{"formula": "ThLi₂Br₆", "sg": "P3̄1m, #162", "xc": "MVS", "remark": "doubtful", "m_e* [m₀]": 7.88}
{"formula": "Ga4Al3P3As4", "sg": "R3m", "case": "Ge substituting for Ga (site 1 of 4), 25% Ge", "xc": "r2SCAN", "unit-cell parameter a [Å]": 3.987, "cell parameter along the c axis [Å]": 67.22, "average distance from the dopant site to its 4 nearest neighbors [Å]": 2.444, "volume change per atom [%]": 1.311}
{"formula": "GaPt₂Mg₄Ge", "sg": "P6̄m2, #187", "xc": "SevenNet-0 (machine-learned potential)", "lowest zone-centre optic mode frequency (negative when imaginary) [cm^-1]": 52.31}
{"formula": "CGeSi₃", "sg": "Imm2, #44", "xc": "PBEsol", "cell volume per atom [Å^3/atom]": 15.9}
{"formula": "BiAgMg", "sg": "F4̄3m, #216", "xc": "r2SCAN+SOC", "remark": "doubtful: it includes the strain energy of another functional's geometry", "E_form [eV atom⁻¹]": -0.12}
{"formula": "Zr₂Hf₃S₉Se", "sg": "P3m1, #156", "case": "Cl atom occupying a S lattice site (ClS) (site 7 of 9), 1 in 27", "xc": "r2SCAN+rVV10", "remark": "doubtful: it includes the strain energy of another functional's geometry", "ΔE_sub [eV]": 0.04}
{"formula": "AcCN₂F", "sg": "P2₁/m, #11", "case": "neutral F vacancy (VF), 40-atom cell, from the pure elements", "xc": "r2SCAN+rVV10", "formation enthalpy [eV]": 6.66}
{"formula": "NiPt₃", "sg": "R3̄m, #166", "case": "(112̄0) surface, 8.2 Å film", "xc": "r2SCAN", "vacuum work function [eV]": 4.94}
{"formula": "Cu3GeO4", "case": "(010) film, about 11 Å thick (on the ordered crystal's own axes), with Se for the outermost O", "xc": "PBEsol", "average distance from each atom to its closest neighbor [Å]": 1.903, "vertical height h between the lowest and highest atoms [Å]": 11.05, "separation between a replacement atom and the closest atom in the rest of the thin film [Å]": 2.271}
{"formula": "ZnRu₂W", "sg": "P4/mmm, #123", "xc": "r2SCAN+D3(BJ)-ATM", "DOS within ~0.2 eV of E_F [states/eV per atom]": 0.481, "average electron speed at the Fermi level [10⁵ m/s]": 4.100}
{"formula": "Co₂GdB₂", "case": "(101)-oriented film, about 10 Å thick, with Pt for the outermost Co", "xc": "r2SCAN", "DOS within ~0.2 eV of E_F [states/eV per atom]": 0.539, "spin polarisation near the Fermi level [%]": 27.37, "largest single-site spin moment (m_max) [μ_B]": 7.133}
{"formula": "Y₅SiSe₄", "sg": "I4/m, #87", "case": "(100) surface, 13.6 Å film", "xc": "r2SCAN", "calculated energy gap [eV]": 0.00}